{"formula": "Ti3NbCo4", "sg": "P4/mmm", "xc": "PBEsol+DMFT", "largest lasting moment of a d shell in the paramagnet [μB]": 0.323, "largest instantaneous moment of a d shell [μB]": 1.753, "mass enhancement of the quasiparticles": 1.464}
{"formula": "Ra2YMoO6", "sg": "Fm-3m, #225", "xc": "DFT-r2SCAN", "density of states within about 0.2 eV of the Fermi level [states/eV per atom]": 0.395}